Computed values

[r2SCAN meta-GGA] AgIn2BiS2 (I-4m2): formation energy = -0.3 eV/atom
[PET-MAD-S 1.6 (machine-learned potential)] RbLiCdF6 (P312): elastic constant C44 = 13.43 GPa, Poisson's ratio (Hill average) = 0.302, longitudinal speed of sound in a polycrystal = 3.417 km/s, transverse speed of sound in a polycrystal = 1.820 km/s, elastic Debye temperature = 235.0 K
[SevenNet-l3i5+D3(BJ) (machine-learned potential)] La3NOS2 (C2/m), +0.75% shear strain between [100] and [010]: energy relative to the unstrained cell = 0.126 meV/atom, shear stress = 0.247 GPa
[HSE06 hybrid DFT] Heusler MgPd2In, on the lattice of TiPd2In: calculated band gap = 0.0 eV